Computed values

Mo0.5W0.5Te2 on BiOI was studied in r2SCAN+rVV10 (remark: unreliable, as it has next to no gap), where its interlayer binding energy equals 13.89 meV/Å^2 and its interlayer spacing equals 3.853 Å.